DFT results

formula, symmetry, case, theory, remark, result
In7N3P3As, Cm, -, r²SCAN, -, ΔEf -0.14 eV atom⁻¹
GaV2, -, "(110)-oriented slab, thickness ≈ 11 Å, Ge substituted for the outermost Ga", DFT-LDA, -, average DOS within approximately ±0.2 eV of the Fermi level 1.073 states/eV per atom; electron spin polarization in an energy window around EF -15.09 %; maximum spin magnetic moment on a single atom 0.393 Bohr magnetons
CuMgNaF6, P312, "neutral F-site vacancy, 27-site supercell", PBEsol+U+D3(BJ), -, total spin magnetic moment of the cell 5 Bohr magnetons; maximum spin magnetic moment on a single atom 1.104 Bohr magnetons
Ga5IrZr, P4/mmm, "neutral Ir-site vacancy, 28-site supercell", r²SCAN, -, mean outward displacement of first-shell atoms from the defect site -0.152 Å; largest displacement of a host atom 0.152 Å
AlMo2W, P42/mmc, -, GGA-PBEsol, -, average DOS within approximately ±0.4 eV of the Fermi level 0.419 states/eV per atom; Voigt–Reuss–Hill shear modulus 137.1 GPa; E_Hill 347.7 GPa; elastic stiffness constant C11 477.5 GPa; elastic stiffness constant C12 140.6 GPa; elastic stiffness constant C13 127.1 GPa
ScZrPd4Ga2, P-6m2, -, r²SCAN, -, a-axis lattice constant 4.283 Å; cell parameter along the c axis 8.565 Å
CoIrW2, P4/mmm, "neutral Ir-site vacancy, 32-site supercell", SOGGA11, -, average DOS within approximately ±0.4 eV of the Fermi level 0.761 states/eV per atom
O3-sodium titanium disulfide, -, "(11-20) surface, 6.9 Å thick", HISS, doubtful, calculated lowest direct bandgap 1.046 eV
Al2Ag5, P-1, "In at the Al position, 1 out of 8", DFT-LDA, -, average DOS within approximately ±0.4 eV of the Fermi level 0.281 states/eV per atom
Ni3Rh2, -, "(0001)-oriented slab, thickness ≈ 10 Å, indexed as {111} in the underlying cubic cell, Co substituted for the outermost Ni", GGA-PBEsol, -, average DOS within approximately ±0.2 eV of the Fermi level 1.297 states/eV per atom; electron spin polarization in an energy window around EF -26.47 %; maximum spin magnetic moment on a single atom 1.985 Bohr magnetons
ScBi2SbSe6, Cm, "sheet, 2 layers", PET-MAD-S 1.6+D3(BJ) (machine-learned potential), -, cleavage energy Ecl 0.35 J/m^2
Sn2Ag3Ni3, R-3m, "(11-20) surface, 8.7 Å thick", r²SCAN, -, ⟨dNN⟩ 2.580 Å; slab thickness between the outermost nuclei 7.208 Å; min. internuclear distance 2.464 Å
CuAg2Au5, I4/mmm, "(100) surface, 8.0 Å thick", r²SCAN, -, surface energy γ 1.12 J/m^2
TiNbMnRu, P4mm, "(110) surface, 10.7 Å film", HSE, -, work function φ 4.54 eV
Ga2TeSe, P3m1, "sheet, 1 layer", PBEsol+D3(BJ), -, ΔEf -0.27 eV atom⁻¹
Cu3Cr4LaO12, Im-3, "Cl at the O position, 1 out of 24", r²SCAN, doubtful, average DOS within approximately ±0.4 eV of the Fermi level 0.306 states/eV per atom; electron spin polarization in an energy window around EF 78.68 %; total spin magnetic moment of the cell 13 Bohr magnetons; maximum spin magnetic moment on a single atom 2.115 Bohr magnetons
Ca3Mg4Y2, P-3m1, "(11-20) surface, 11.0 Å film", HSE, -, work function φ 3.28 eV
In3Pt2La3, P-62m, -, GGA-PBEsol, -, calculated Eg 0.00 eV
Hf4AuGaN2, P-6m2, -, r²SCAN, -, a-axis lattice constant 3.231 Å; cell parameter along the c axis 13.82 Å; mass per unit volume 13.40 g/cm^3; ⟨dNN⟩ 2.404 Å; min. internuclear distance 2.236 Å
HfBi2FeO6, P21/c, -, AM05, -, maximum spin magnetic moment on a single atom 3.562 Bohr magnetons
ordered Ba2AuAs0.5P0.5, P2/m, "S at the P position, 1 out of 4", HSE, doubtful: it includes the strain energy of another functional's geometry, substitution energy -1.96 eV
LaGdO2, R-3m, -, HSE, -, calculated Eg 0.00 eV
ScSr2O3F, P4/nmm, "(100) surface, 8.0 Å thick", SOGGA, -, ionization potential 4.51 eV
InGaNAs, Cm, "P substituting for N (next to 1 Ga and 3 In), 1 in 8", PET-OMAD-S (machine-learned potential), -, substitution energy -0.27 eV